{"formula": "orthorhombic potassium thioantimonate", "case": "+1% isotropic strain within the (001) plane", "xc": "DFT (PBE)", "directionally averaged hole effective mass (harmonic mean) [mₑ]": 1.896, "elastic strain energy [meV/atom]": 0.493, "mean in-plane stress σ∥ (positive = tensile) [GPa]": 0.302}
{"formula": "Cs2AgYCl6", "sg": "Fm-3m", "case": "under biaxial strain of +2% in the (001) plane, other dimensions fixed", "xc": "DFT-LDA", "elastic strain energy [meV/atom]": 5.616, "mean in-plane stress σ∥ (positive = tensile) [GPa]": 1.486}
{"formula": "rhombohedral antimony triselenide", "xc": "DFT-LDA", "lowest zone-center optical phonon frequency (negative if imaginary) [cm^-1]": 57.50}
{"formula": "L12 NiAu3", "case": "uniaxial [110] strain of +3%, laterally clamped", "xc": "DFT (PBE)", "remark": "doubtful", "average DOS within approximately ±0.2 eV of the Fermi level [states/eV per atom]": 0.657, "mean Fermi speed [10⁵ m/s]": 4.697}
{"formula": "AlNbO4", "sg": "P-4m2", "case": "at 5 GPa", "xc": "DFT (PBEsol)", "remark": "doubtful", "directionally averaged hole effective mass (harmonic mean) [mₑ]": 1.054}
{"formula": "GeHf3O8", "sg": "Immm", "xc": "r2SCAN+rVV10", "directionally averaged hole effective mass (harmonic mean) [mₑ]": 1.786}
{"formula": "Hf2ZrS5Se", "sg": "P3m1", "case": "+0.75% biaxial strain in the (0001) plane", "xc": "MACE-MPA-0+D3(BJ) (machine-learned potential)", "elastic strain energy [meV/atom]": 1.302, "mean in-plane stress σ∥ (positive = tensile) [GPa]": 1.228}
{"formula": "PbBiFeTiO6", "sg": "Imm2", "xc": "r2SCAN meta-GGA", "directionally averaged hole effective mass (harmonic mean) [mₑ]": 0.546, "maximum local spin moment [Bohr magnetons]": 4.022}
{"formula": "LaCuNCl", "sg": "R3m", "case": "P = 1.5 GPa", "xc": "DFT (PBE)", "remark": "without LO-TO splitting", "highest-frequency Γ mode without LO–TO splitting [cm^-1]": 648}
{"formula": "VCr3B3C", "sg": "Amm2", "case": "-1.6% isotropic strain within the (001) plane", "xc": "MACE-MPA-0 (machine-learned potential)", "cell volume per atom [Å³/atom]": 8}
{"formula": "ordered Ba0.5Ca0.5Si2", "sg": "P-3m1", "case": "at the lattice parameters of BaSrSi4", "xc": "DFT (PBE)", "lowest zone-center optical phonon frequency (negative if imaginary) [cm^-1]": 84.64}
{"formula": "YIn4N5", "sg": "I4/m", "case": "+1.5% isotropic strain within the (001) plane", "xc": "GFN1-xTB (tight binding)", "elastic strain energy [meV/atom]": 11.68, "mean in-plane stress σ∥ (positive = tensile) [GPa]": 24.14}